Computed values

Within Ziman's formula (on r2SCAN's electron-phonon coupling, with PBEsol's spin-orbit correction), Y2AuTe (Cmcm) is found to have a (1/ρ)(dρ/dT) of the phonon-limited resistivity at room temperature in r2SCAN with any SOC correction of 0.346 % per K.
Within r²SCAN, 9R-BaGeO₃ (R3̄m) is found to have a magnetization M of 0.00 μ_B/atom.
The (110) surface of spinel CuInS₄Sn (Imma) was studied in r2SCAN+rVV10, where its surface energy γ equals 0.55 J m⁻².
C₄Hf₄Zr (C2/m) was studied in r²SCAN, where its ρ equals 11.20 g/cm^3, its E_hull (compound itself excluded from the hull) equals 15 meV per atom, its E_coh per atom equals 7.84 eV atom⁻¹ and its D(EF) equals 0.23 per eV per atom.
Within r²SCAN, ZrTiN2 (P4/mmm) is found to have a lowest of the three principal plasma energies of 7.72 eV, a second-highest principal plasma energy divided by the highest of 1, an α_sol (flat surface) of 22 %, a visible light transmittance of a film 10 nm thick of 73 %, a plasmonic FOM (−Re ε/Im ε) at 633 nm of 4.65 and a reflectance at 633 nm of 89 %.
CaMg₃₀O₃₂V (P4/mmm) was studied in r2SCAN+U, where its formation energy equals -3.01 eV atom⁻¹.
LaPt4In (F-43m) was studied in r²SCAN, where its magnetization M equals 0.00 μ_B/atom.
Se₃TeZn₄ (R3m) was studied in Boltzmann equation in r2SCAN+rVV10, where its off-diagonal share of the phonon thermal conductivity at room temperature (r2SCAN including dispersion interactions) equals 1.60 %, its ratio of maximum to minimum directional lattice thermal conductivity at room temperature from the Boltzmann transport equation with the r2SCAN functional equals 1.28, its 300 K lattice thermal conductivity (LTC) in the lowest-κ direction from r2SCAN Boltzmann transport calculations equals 10.22 W/mK, its mean relative phonon linewidth at room temperature (dispersion-corrected r2SCAN) equals 1.0 % and its mean κ_lat at room temperature obtained by solving the phonon Boltzmann equation with r2SCAN force constants equals 12.13 W/mK.